Computed values

A C atom (bonded to 3 H and Pt, and to Ta of the surface) of intact adsorbed Pt(MeCp)Me3 on bare cubic TaN(100), distorted (coverage 0.65 per nm²) was studied in r²SCAN on r²SCAN+rVV10 geometries (remark: the thin slab distorts; the surface is metastable, as it has a lower form; partly dissociated, with a bond stretched by over 18%), where its ground-state q$_{Bader}$(C) equals -0.23 e, its Bader charge on core-ionised C, counting the hole's positive charge equals -1.10 e and its core-hole-induced increase in the adsorbate's Bader electron count (overestimates CT) equals 0.44.
Within DD-RSH-CAM, a Pb$_\text{Zn}$ center in cubic TeZn is found to have a nearest-neighbor Pb-Te distance (charge state +2) of 2.82 angstrom, a Pb displacement from the ideal lattice site, charge state +2 of 0.12 angstrom, a nearest-neighbor Pb-Te distance (charge state +1) of 2.92 angstrom, a Pb displacement from the ideal lattice site, charge state +1 of 0.09 angstrom, a nearest-neighbor Pb-Te distance (charge state 0) of 2.96 angstrom and a Pb displacement from the ideal lattice site, charge state 0 of 0.39 angstrom.
Within r²SCAN+rVV10//rev-vdW-DF2, the reaction SiI3CH3* → CH3* + SiI3* on Si-terminated HfSi(210) (axes b < c < a) (remark: the same calculation in rev-vdW-DF2 missed its lab check; it probably has a faster way to split; only an estimate, as no saddle converged) is found to have an E$_{TS}$ relative to the gas-phase reactant of -1.42 eV.
Within r²SCAN, an Ir$_\text{In}$ center in GaInO$_{4}$Zn (R3m) (ordered model, neutral) is found to have an Ir off-site displacement Δr of 0.00 angstrom.
Within r²SCAN+rVV10//rev-vdW-DF2, HCOOH* → CHOH* + O* on EtCp-precovered Rh(111) (1.9 EtCp/nm²) (1.57 nm² cell) (remark: the same calculation in rev-vdW-DF2 missed its lab check on clean surfaces' barriers; the slab's lower magnetic state isn't used) is found to have an E$_{TS}$ − E$_{IS}$, with the adsorbed reactant as initial state of 0.93 eV and a reverse reaction barrier with respect to separately adsorbed products of 0.70 eV.
Os on Ti's site in Ti3SiC2 (P63/mmc) (the lowest of the inequivalent sites) was studied in PBEsol on r²SCAN geometries (remark: not checked against measurements), where its solution energy of Os relative to bulk Os and bulk Ti equals 2.09 eV.
Within ωB97X-D3(BJ), the product complex of the gas-phase protolysis Rh(MeCp)(chd) + CH3OH → Rh(CH3O)(chd) + MeCpH (singlet; MeCpH: 1-methylcyclopentadiene, chd: 1,3-cyclohexadiene) is found to have an entropy change from the isolated reactants at 298 K and 1 bar of -162.1 J/(mol K) and a total Hirshfeld charge of the reactant 1 fragment of 0.29 e.
Within r²SCAN+rVV10, a PbTiO$_{3}$(001) thin-film capacitor (polar tetragonal P4mm phase) with Ni-terminated NiAl(001) electrodes at zero bias (short circuit) (16 cation planes thick, ending in TiO2 below and PbO above, CsCl-type NiAl strained to fit the film, abrupt single-domain model) (remark: not checked against measurements; carriers spilled into the film in r2SCAN+rVV10, so barriers and fields reflect a pinned band edge, not the interface; such voltages were far off in lab checks, mostly with the wrong sign) is found to have a V$_{built}$-in (top-electrode minus bottom-electrode electron barrier, zero electric displacement) of 0.57 V.
Within PBEsol on HSE06 geometries, a nearest-neighbor C$_\text{Al}$–Zr$_\text{Al}$ pair in alpha-Al$_{2}$O$_{3}$ (charge +1, spin 1/2, about C3 symmetry, nucleus: Al with 6 O at 1.77 to 2.21 Å, 3.0 Å from the atom with the most spin, mean of 3 alike) (remark: this charge is never the stable one; the sign means little, as η is near 1) is found to have a ²⁷Al nuclear quadrupole coupling constant (NQCC) of -7.01 MHz.
Within r²SCAN+rVV10//rev-vdW-DF2, the reaction H2O* + Cl* → HCl* + OH* on Mo(110) precovered with 8.9 Cl per nm² (1.12 nm² cell) (remark: the same calculation in rev-vdW-DF2 missed its lab check on clean surfaces' barriers; the layer rearranges into a higher form than its reference, and a lower one may exist) is found to have a transition-state energy relative to the separately adsorbed reactants of 0.60 eV and a reverse reaction barrier with respect to separately adsorbed products of 0.65 eV.
As on Sb's site in GaAlSb2 (P-4m2) (an ordered alloy, in the growth that favours it most, with chemical potentials relative to the elements of -1.15 eV for As and -0.41 eV for Sb) was studied in r²SCAN+rVV10 with HSE06 band edges (remark: not checked against measurements), where its defect formation energy at the valence band maximum (q = 0) equals 0.33 eV and its formation energy for E$_{F}$ in the middle of the band gap equals 0.33 eV.
Within r²SCAN, Σ3 (111)[1-10] symmetric tilt grain boundary of CsCl-structured NiAl with substitutional Ag on Ni sites (1.76 solute atoms per nm²) is found to have a nearest-neighbor Ag-Ni distance (shortest) of 2.44 angstrom, a nearest-neighbor Ag-Al distance (shortest) of 2.53 angstrom, a Bader charge on the silver solute of -1.70 e and a change in grain boundary normal expansion with respect to the clean boundary of 0.10 angstrom.
Within HSE06 on r²SCAN+rVV10 geometries, monoclinic Hf$_{0.5}$Zr$_{0.5}$O$_{2}$, space group P21/c, with Mg on 6.25% and Ta on 12.5% of cation sites (stress-free, one quasi-random Hf13Zr13Ta4Mg2O64 cell) (remark: not checked against measurements) is found to have an E − E_Pca2_1 of -77.0 meV per formula unit.
Within HISS, an Ir$_\text{Ge}$ center in rutile GeO$_{2}$ (net spin 1 μB at charge 0 and 0 μB at charge -1) (remark: such values missed their lab check) is found to have a 0 K emission peak width (FWHM) for capture of a CBM electron by the 0 charge state of 0.61 eV and a FWHM at 0 K of the luminescence from hole capture by a centre of charge -1 of 0.61 eV.
a single Nb atom adsorbed at a close-packed step of Ag(100) was studied in GGA-PBEsol (remark: the same calculation in r2SCAN+rVV10 missed its lab check on metal adatoms; the adatom is metastable, as it's lower once it enters or rearranges the surface), where its E$_{ads}$ at the step foot (vs. free atom, negative = bound) equals -4.101 eV.
the surface reaction SiCl$_{3}$* → SiCl$_{2}$* + Cl* on CsCl-type RuSi (110), Ru/Si-terminated, carrying 14.4 Si per nm² beforehand (0.97 nm² cell) was studied in harmonic transition-state theory on rev-vdW-DF2 (remark: this method missed its lab check on clean surfaces' barriers), where its log10 of the forward rate constant in s⁻¹ at 200 °C equals 6.2, its log10 of the forward rate constant in s⁻¹ at 300 °C equals 7.3 and its log10 of the forward rate constant in s⁻¹ at 400 °C equals 8.1.